1. C6H16Br2GeP2 (C2/c): r²SCAN+rVV10 b-axis hole effective mass 8.0 m₀, effective mass of holes at 8° to the bc-plane normal 11 m₀, hole effective mass at 8° from the c axis 35 m₀
2. CaNiPtSi₂ (I-4m2, #119): r2SCAN electronic density of states at the Fermi level N(EF) 0.54 per eV per atom
3. CuCrHfS₄ (Cm, #8): r2SCAN hole effective mass at 20° from the normal to the ab plane 0.98 m₀, b-axis hole effective mass 1.4 m₀, mh* at 4° from [10−1] 1.9 m₀
4. SrAu₄Sn (C2/m, #12): r2SCAN hyperbolic bandwidth 0.00 eV, mean imaginary part of the interband dielectric function from 800 to 2500 nm 48
5. Cu₂PdAsSe₄ (I-4, #82): r2SCAN (remark: metallic, and in good metals electrons carry most of the heat) Pugh's ductility index (B/G) 5.16, longitudinal sound velocity 3.84 km/s, speed of sound (transverse waves) 1.51 km/s, mean sound speed 1.71 km/s, T_Debye 181 K, minimum lattice thermal conductivity 0.48 W m-1 K-1
6. Cs₂MgHf₂Te₆ (C2/m, #12): r²SCAN+rVV10 magnitude of e²qQ/h at the Mg site 1.57 MHz, highest pure quadrupole resonance frequency of magnesium 0.443 MHz, electric field gradient (EFG) Vzz at hafnium nuclei -3.89 ×10²¹ V/m², asymmetry parameter of the electric field gradient at Hf 0.17, magnitude of e²qQ/h at the Hf site 317 MHz, highest pure quadrupole resonance frequency of hafnium 67.8 MHz
7. CaRu₂Ga₃ (P6/mmm, #191): r2SCAN bare intraband plasma frequency ħω_p 3.78 eV, lowest unscreened intraband plasma energy over electric-field directions 2.58 eV, energy of the lowest plasmon mode 5.46 eV, solar absorptance of an opaque sample 48 %, luminous transmittance of a 10 nm thick film 34 %, hyperbolic bandwidth 0.00 eV
8. RbInI₄ (R3c, #161): r²SCAN shifted to the HSE06 gap with spin–orbit coupling direct absorption onset at α = 1 μm⁻¹ 3.22 eV, calculated absorption edge offset above Eg 0.02 eV, direct absorption onset at α = 10 μm⁻¹ 3.51 eV, absorption coefficient at 589 nm from direct transitions 0.00 per μm, limiting efficiency of a 0.5-micrometre-thick solar cell based on the direct absorption spectrum 2.6 %